formula, space group, functional, result
Ba2RhZnN, P21/m, r2SCAN+rVV10, imaginary dielectric function ε2 (interband only) at 0.5 eV 16; imaginary dielectric function ε2 (interband only) at 0.75 eV 11; imaginary dielectric function ε2 (interband only) at 1 eV 8.5; imaginary dielectric function ε2 (interband only) at 1.25 eV 10; imaginary dielectric function ε2 (interband only) at 1.5 eV 17; imaginary dielectric function ε2 (interband only) at 2 eV 11
Hf3NbMn8, P3m1, DFT-r2SCAN, average net Bader charge per Hf atom 1.19 e; average net Bader charge per Nb atom 0.43 e; average net Bader charge per Mn atom -0.50 e
Y2Cu(SO4)2(TeO3)2, P-1, r2SCAN shifted to the HSE06 gap, long-wavelength index of refraction 1.77; optical dielectric constant 3.14; index of refraction n for 589 nm light 1.79; optical birefringence (λ → ∞) 0.085; birefringence at 589 nm 0.093; Abbe no. 56
AgTi3S6, P-31c, DFT-r2SCAN, average net Bader charge per Ag atom 0.58 e; average net Bader charge per Ti atom 1.81 e; average net Bader charge per S atom -1.00 e
LaPdZn, P63/mmc, DFT-r2SCAN, N_5d(EF) of La in states/(eV·La atom) 0.98; N_4f(EF) of La in states/(eV·La atom) 0.11; N_4d(EF) of Pd in states/(eV·Pd atom) 0.13; N_3d(EF) of Zn in states/(eV·Zn atom) 0.007
C6H14N4O2, C2/c, r2SCAN+rVV10, E_f -0.39 eV atom⁻¹
CrMnFe2, Immm, DFT-r2SCAN, imaginary dielectric function ε2 (interband only) at 0.5 eV 22; imaginary dielectric function ε2 (interband only) at 0.75 eV 23; imaginary dielectric function ε2 (interband only) at 1 eV 28; imaginary dielectric function ε2 (interband only) at 1.25 eV 30; imaginary dielectric function ε2 (interband only) at 1.5 eV 30; imaginary dielectric function ε2 (interband only) at 2 eV 30
La2Ir5B2, R-3m, DFT-r2SCAN, real part of the relative permittivity at 633 nm 5.0; imaginary part of the dielectric constant at a wavelength of 633 nm 23